{"formula": "isolated Ar⁰–Nb⁰ atom pair", "case": "collision: head-on, energy: CM frame, electronic state: lowest found", "xc": "scalar-relativistic Hartree-Fock", "remark": "not checked against measurements", "r_min(E = 1000 eV) [Å]": 0.554, "r_min(E = 3000 eV) [Å]": 0.379}
{"formula": "aqueous oxidation of the Si-Si bond of SiH2(OH)-SiH2CH3 (a cluster model of carbon-doped silicon) by H2O2", "case": "extra explicit H2O: 3, etchant: 1 M, path: alternative to the lowest found, mechanism: one-step oxidation", "xc": "ωB97M-V/SMD//B3LYP-D4", "remark": "this method missed its lab check", "Gibbs free energy barrier at 25 °C (largest rise from the reactants or any preceding minimum) [kJ/mol]": 128.4}